Li7FeO5F [#1]
functional: r2SCAN+U shifted to the HSE06 gap
refractive index at 589 nm (at 46° from c): 1.90
refractive index at 589 nm (at 18° from a): 2.10
refractive index at 589 nm (at 46° from b): 2.14

Ba4Sn2F [#139]
functional: DFT-r2SCAN
states at the Fermi level: 0.56 per eV per atom